DFT results

crystal, symmetry, case, method, remark, result
aqueous-phase [Zr(O2)(OH)3(H2O)]−, -, "roughly trigonal prismatic, singlet, ligand bound by 2 O; ligand, in any protonation state: peroxide", ωB97M-V/SMD//B3LYP-D4 with 12 explicit outer waters, -, sum of IAO charges on the outer-shell water molecules -0.37 e
an adlayer of SiCl on Si-terminated NbSi2(10-12), -, 1.53 nm² cell, RPBE//rev-vdW-DF2, not checked against measurements; the surface itself rearranges; at best metastable in rev-vdW-DF2, "average formation energy ΔE_form per adsorbed species at 11.1 adsorbates/nm², with gaseous SiH4, HCl and H2 as references -0.23 eV"
LaF3 (0001) surface, -, "reaction La* + 3 F* + 2 THF(g) → La vacancy + LaF3(THF)2(g) at a top La atom (originally bonded to 9 F), surface area of 1.33 nm² per cell", ωB97M-V//r2SCAN+rVV10, not checked against measurements, ΔE_overall per atom removed 4.53 eV
"AlCl3/diamond(100)-2×1 (bare, symmetric dimers)", -, molecularly adsorbed at 0.99 per nm², HSE06-D3//r2SCAN+rVV10, "the same calculation in r2SCAN+rVV10 missed its lab check; partly dissociated, with a bond stretched by over 18%", ΔE_ads relative to ½ Al2Cl6(g) -1.74 eV
pseudomorphic AlAs on GaAs(001), -, As atom (bonded to 2 Al at 2.45 Å and 2 Ga at 2.46 Å; 0.7 Å into the GaAs from the interface) in a stack, HSE06, one small model of the interface, ground-state As partial charge from intrinsic atomic orbitals -0.21 e
gas-phase reaction Ta(NtBu)(NEt2)3 + H2O → Ta(NtBu)(NEt2)2(OH) + HNEt2, -, -, transition-state theory on ωB97M-V//PBE0-D3(BJ), not checked against measurements; the reactants first form a complex; the barrier from the reactants' complex may be much higher, log10 of the rate per molecule in s⁻¹ at a co-reactant partial pressure of 100 Pa and 200 °C 1.8; log10 of the rate per molecule in s⁻¹ at a co-reactant partial pressure of 100 Pa and 300 °C 1.8; log10 of the rate per molecule in s⁻¹ at a co-reactant partial pressure of 100 Pa and 400 °C 1.8
gaseous BF(OH2), -, name: aquafluoroboron, ωB97M-V without VV10//ωB97X-D3(BJ), not checked against measurements, mean static electronic polarisability 4.56 Å3
reaction W(CH3C(CH2)(CH3)N)((CH3)3CN)(N(CH3)2)2* → W((CH3)3CN)(N(CH3)2)2* + CH3C(CH2)(CH3)N* on W(110), -, -, harmonic transition-state theory on optB88-vdW//rev-vdW-DF2, "the same calculation in rev-vdW-DF2 missed its lab check on barriers; no saddle, as the path falls straight to the products", log10(kf/s⁻¹) at 200 °C 8.7; log10(kf/s⁻¹) at 300 °C 9.5; log10(kf/s⁻¹) at 400 °C 10.0; log10 of the reverse reaction rate per site in s⁻¹ at unit coverages and 300 °C -1.9
tetragonal PbTiO3, P4mm, In on Ti's site, r2SCAN, -, "r_min(In–O), charge state q = -1 2.04 Å; off-centre displacement of the In atom at charge -1 0.06 Å"
HfSiO4, I41/amd, "Si on Hf's site, charge -1, spin 1/2, about C1 symmetry, nucleus: O with 1 Si at 1.59 Å and 1 Hf at 2.08 Å, 2.7 Å from the atom with the most spin", HSE06, -, "¹⁷O isotropic hyperfine coupling constant -55.6 MHz; axial component of the ¹⁷O hyperfine tensor, (A∥ − A_iso)/2 -5.02 MHz; ¹⁷O NQCC -2.66 MHz; EFG asymmetry parameter η 0.31; Voronoi spin population of the atom 0.049 electrons; Ns↑ − Ns↓ in the atom's PAW sphere 0.006 electrons"
gaseous SiMe2(SiH3), -, name: dimethyl(silyl)silicon, ωB97M-V//ωB97X-D3(BJ), -, contribution of silicon 3p atomic orbitals to the molecular orbital that loses an electron on vertical ionization 73 %; contribution of hydrogen 1s atomic orbitals to the molecular orbital that loses an electron on vertical ionization 12 %; contribution of silicon 3s atomic orbitals to the molecular orbital that loses an electron on vertical ionization 8 %; RMS radius of the vertically ionized orbital 1.8 Å
gaseous Zr(NH2)(OMe)3, -, -, PBE0-D3(BJ), -, "d(Zr-N), centre to ligand 2.052 Å; d(Zr-O), centre to ligand 1.924 Å; intrinsic atomic orbital charge on the central Zr 1.59 e; Bader charge of the central Zr atom 2.61 e"